Calculated properties

monoclinic HfO$_2$, C substitutional on O paired with Cu in an interstitial position, charge 0, spin 1/2, on the O site with 4 Hf at a mean 2.20 Å, about C1 symmetry, nucleus: Hf with 6 O at 2.04 to 2.25 Å and 1 C at 2.33 Å, 2.33 Å from the atom with the most spin by hybrid DFT (HSE06) → Voronoi atomic spin population ρ 0.077 electrons, PAW-sphere s spin population of the atom 0.002 electrons, atomic p spin population ρ$_p$ (PAW sphere) 0.007 electrons, atomic d spin population ρ$_d$ (PAW sphere) 0.060 electrons